First-principles data

| compound | case | functional | remark | result |
|---|---|---|---|---|
| amorphous InGaZnO4 of low density (5.53 g/cm³) | O atom (bonded to 1 In and 2 Zn; 3.31 Å from the defect) at an O vacancy (charge 0; the missing O was bonded to 1 In, 2 Ga and 1 Zn; nearest metals Ga at 1.7 Å, Zn at 1.8 Å, In at 2.4 Å, Ga at 2.5 Å and Ga at 3.4 Å) | HSE06 on r²SCAN geometries | such values missed their lab check; a learned potential made the glass | quadrupole coupling C_Q of ¹⁷O 5.18 MHz |
| one Nb atom on defect-free freestanding single-layer 1H-MoSe$_2$ | - | rev-vdW-DF2 on r²SCAN+rVV10 geometries | not checked against measurements; a trap on the path costs more to leave; assumes that the spin changes freely | barrier to pass through the sheet from where it lands 0.36 eV |
| gas-phase reaction CH3CH2CH2CH2CH3 → CH3CH2CH2CHCH2 + H2 | - | RPBE//PBE0-D3(BJ) | not checked against measurements | reaction enthalpy at 298 K 110.7 kJ/mol |
| (O$_2$)_i in amorphous In–Ga–Zn–O (In:Ga:Zn = 2:1:3) | next to a cavity, relaxed structure at charge 0: triplet-state O$_2$, first O not metal-bound, second O bound to Zn at 2.19 Å, E$_F$ = E$_C$, O$_2$ gas reference | DFT-HSE06 | a learned potential made the glass; not checked against measurements, and a related check on crystals missed; without dispersion; one site in one model | formation energy (charge 0) 1.36 eV; formation energy (charge -1) 0.43 eV; formation energy (charge -2) -0.06 eV |